Computed values

Al₂PdO₄ [P4₂/mcm, No. 132] by r2SCAN meta-GGA => mean atomic volume 12 Å³/atom
Ti₃N [P4₂/mnm, No. 136] by r2SCAN meta-GGA => compression modulus 166 GPa
WGaLaO₆ [P2₁/c, No. 14] by r2SCAN meta-GGA => formation energy -2.7 eV per atom
Sn₂InCuSiN₄ [P2₁, No. 4] by r2SCAN+rVV10 => formation energy -0.3 eV per atom
ZnCu₂FeSr₄Ge₄ [P3m1, No. 156], double counting: fixed, kelvin: 600 by r2SCAN+DMFT at 600 K with a fixed double counting, paramagnetic => band gap of the paramagnetic state from DMFT 0.0 eV, maximum persistent local moment μ_loc (one Cartesian component, paramagnetic DMFT) 2.36 μ_B, largest instantaneous local magnetic moment along one axis from DMFT 2.56 μ_B
HfZrO4 [P-4m2] by HSE06 hybrid DFT => formation energy -3.6 eV per atom
Al2NbO5 [P-1], no spin by r2SCAN meta-GGA => crystal density 4.70 g/cm3, E_coh 6.42 eV per atom
Au₂Si₃Bi [P2₁/m, No. 11] by r2SCAN meta-GGA => magnetization M 0.0 μ_B/atom